Calculated properties

Crystal & Symmetry & Functional & Result \\
\hline
Ce2Ti2O7 & Fd-3m & hybrid DFT (HSE06) & largest magnitude of the magnetisation integrated over one Ce-centred atomic sphere 0.92 Bohr magnetons \\
CaNiTi$_{2}$O$_{6}$ & #15 & hybrid DFT (HSE06) & largest magnitude of the magnetisation integrated over one Ni-centred atomic sphere 1.70 Bohr magnetons \\